DFT results

vdW-DF-cx predicts that a neutral missing Al atom (v(Al)) (site 2 of 2) in GaAl2N3 (P31m, No. 157) (pure-element reservoirs, 36-atom supercell) (remark: doubtful: it includes the strain energy of another functional's geometry) has an E_form of 9.61 eV.
DFT (r2SCAN) gives S substituting for O (S(O)) in SrCu2O4 (I41/a, No. 88) (1-in-16 replacement) a substitutional energy of 2.23 eV.